Calculated properties

compound & space group & theory & second-highest principal plasma energy divided by the highest & solar absorptivity of a planar surface [%] & daylight transmittance at a film thickness of 10 nm [%] & plasmonic quality factor −ε$_{1}$/ε$_{2}$ at 633 nm & R at 633 nm [%] & polarised reflectance contrast ΔR at 633 nm [points] \\
\hline
YTaB$_{4}$ & No. 191 & r2SCAN & 1 & 45 & 23 & 0.00 & 54 & 1 \\